First-principles data

VCaO2 (space group No. 166) by r²SCANh => enthalpy of formation -2.9 eV atom⁻¹